DFT results

We ran HSE06//r²SCAN+rVV10 on the removal of one surface atom as SiCl3(g) on (2×1)-reconstructed Si(100) carrying one H on every dimer atom and 5.1 adsorbed HCl/nm² (1.18 nm² cell) (remark: not checked against measurements; a rebuilt layer, which a real surface needn't reach; an upper bound) and found that its removal energy (at the easiest site found, with any ligands taken from the surface) is 2.73 eV.